First-principles data

Ti3Al [P63/mmc], Ga substituting for Al, 1 in 6 / DFT-r2SCAN / ΔE_sub -0.18 eV
Mg4H7F [Amm2, orthorhombic], substitutional Ag impurity at the Mg site (site 1 of 3), 1-in-8 replacement / PBE+D3 (remark: doubtful: it includes the strain energy of another functional's geometry) / ΔE_sub 3.35 eV